Calculated properties

r2SCAN meta-GGA run on (105) ThCr2Si2-type YIr2Si2 surface finished: E_vac − EF = 4.02 eV
r²SCAN+rVV10 run on (211) As1 Hg1 I6 Rb2 surface (Fm-3m) finished: E_vac − EF = 5.06 eV